Computed values

C3Ge2Pb5 [I-4m2, tetragonal]
functional: PET-OMat-S (machine-learned potential)
remark: without LO-TO splitting
highest phonon wavenumber at q = 0 (without LO–TO splitting): 455 1/cm

Ga5Al3TeSe7 [P3m1]
functional: rVV10
remark: without LO-TO splitting
highest phonon wavenumber at q = 0 (without LO–TO splitting): 433 1/cm

BeCd2Te3 [Cmc21]
functional: r2SCAN
remark: without LO-TO splitting
highest phonon wavenumber at q = 0 (without LO–TO splitting): 434 1/cm

Al2ScSn [P4/mmm]
functional: SOGGA
remark: without LO-TO splitting
highest phonon wavenumber at q = 0 (without LO–TO splitting): 297 1/cm